Simulation summary

According to MACE-MPA-0 (machine-learned potential), Mg2NiAg (space group Fm-3m) (remark: without LO-TO splitting) has a highest zone-center phonon frequency of 250 cm⁻¹.
At the r2SCAN+SOC level, Ca3La3Rh3PdPt2 (space group C2) (remark: doubtful: it includes the strain energy of another functional's geometry) shows a formation energy of -0.8 eV per atom.
At the MACE-MPA-0 (machine-learned potential) level, RhCoP (space group F-43m) shows a lowest optical phonon at the zone centre (negative if imaginary) of 250.6 cm⁻¹.
At the HSE06 level, Ca4Cd (space group I4/m) shows a formation energy of -0.1 eV per atom.